Calculated properties

interstitial hydrogen near the interface between GeO$_2$ and Ge(110), distance to interface 2 = 1.3 Å, in a-GeO$_2$, CN(O) = 1 at q = +1, CN(O) = 1 at q = -1; HSE06 hybrid DFT (remark: one site in one model; a metastable level; its rebonding leaves an atom further out short of a bond; the H stays a proton, with its electrons on the stack's own atoms; its depth differs with its charge; this method missed its lab check); (0/-1) charge transition level above the Ge VBM: 0.56 eV; (0/-1) charge transition level below the CBM of Ge: 0.10 eV; 0/-1 CTL referenced to the VBM of amorphous GeO$_2$: 3.95 eV; CTL (0/-1) depth below the a-GeO$_2$ CBM: 1.24 eV